Computed values

At the scalar-relativistic MP2 level, the vanadium–zinc neutral-atom pair in isolation (lowest electronic state found, relative to the separate atoms) (remark: not checked against measurements) shows a pair interaction energy at an interatomic distance of 0.6 Å of 614.8 eV, a pair interaction energy at an interatomic distance of 0.7 Å of 351.8 eV, a pair interaction energy at an interatomic distance of 0.8 Å of 214.7 eV, a pair interaction energy at an interatomic distance of 0.9 Å of 135.3 eV, a pair interaction energy at an interatomic distance of 1 Å of 86.23 eV and a pair interaction energy at an interatomic distance of 1.1 Å of 55.06 eV.

According to scalar-relativistic ωB97M-V, the barium–lutetium neutral-atom pair in isolation (lowest electronic state found, relative to the separate atoms) (remark: not checked against measurements) has a pair interaction energy at an interatomic distance of 1.5 Å of 43.08 eV, a pair interaction energy at an interatomic distance of 1.6 Å of 30.16 eV, a pair interaction energy at an interatomic distance of 1.8 Å of 14.93 eV, a pair interaction energy at an interatomic distance of 2 Å of 7.511 eV, a pair interaction energy at an interatomic distance of 2.2 Å of 3.628 eV and a pair interaction energy at an interatomic distance of 2.4 Å of 1.726 eV.

At the scalar-relativistic r2SCAN level, the phosphorus–lead neutral-atom pair in isolation (lowest electronic state found, relative to the separate atoms) (remark: not checked against measurements; lacks spin-orbit coupling, which matters here) shows a pair interaction energy at an interatomic distance of 1.6 Å of 9.705 eV, a pair interaction energy at an interatomic distance of 1.8 Å of 2.030 eV, a pair interaction energy at an interatomic distance of 2 Å of -1.197 eV and a pair interaction energy at an interatomic distance of 2.2 Å of -2.248 eV.

According to scalar-relativistic ωB97M-V, an isolated pair of neutral Cl and Tc atoms (lowest electronic state found, relative to the separate atoms) (remark: not checked against measurements) has a pair interaction energy at an interatomic distance of 0.25 Å of 7902.5 eV, a pair interaction energy at an interatomic distance of 0.3 Å of 5215.1 eV, a pair interaction energy at an interatomic distance of 0.35 Å of 3635.0 eV, a pair interaction energy at an interatomic distance of 0.4 Å of 2546.2 eV, a pair interaction energy at an interatomic distance of 0.45 Å of 1814.7 eV and a pair interaction energy at an interatomic distance of 0.5 Å of 1332.4 eV.